Crystal & System & Method & Remark & Result \\
\hline
bare Rh(111) surface & band of the C-C stretch of CH bonded to two C and Rh (mixed with the skeletal bend at Rh bonded to two C and 9 Rh; the 2nd highest in wavenumber of 3 such; one mode per cell) at the reacting site after the step RuCp2 → Ru(C5H5)* + C5H5*, supercell cross-section 1.0 nm² & r2SCAN+rVV10 & such values missed their lab check in r2SCAN+rVV10; the product may have lower forms & harmonic wavenumber 990 cm-1; harmonic wavenumber with D in place of H 954 cm-1 \\
bare Ru(0001) surface & band of the antisymmetric C-H stretch of CH3 bonded to Si (2 modes per cell) at the reacting site before the step SiMe3* → SiMe2* + Me* (earlier: SiMe3(NMe2) dissociates at its bond to NMe2), supercell cross-section 1.0 nm² & DFT-PBEsol & such values missed their lab check in r2SCAN+rVV10 & harmonic wavenumber (intensity-weighted mean) 3030 cm-1 \\
wurtzite GaN & complex of phosphorus substituting for nitrogen and boron substituting for gallium (P$_\text{N}$–B$_\text{Ga}$), charge 0, Cs symmetry, local vibrational mode: the 2nd highest of 7 & DFT-r2SCAN & may lie within the host's longitudinal optical band & harmonic wavenumber 754 cm-1; harmonic wavenumber (¹⁰B in place of ¹¹B at the defect's B) 767 cm-1; harmonic wavenumber (¹⁵N in place of ¹⁴N at an N 1.65 Å from the defect's B) 750 cm-1 \\
bare Mo(110) surface & band of the C-H stretch of CH2 bonded to three Mo (the lower in wavenumber of 2 such; one mode per cell) at the reacting site after the step Me* → CH2* + H* (earlier: Me is adsorbed alone), supercell cross-section 1.1 nm² & DFT-PBEsol & such values missed their lab check in r2SCAN+rVV10; the product may have lower forms & harmonic wavenumber 2326 cm-1 \\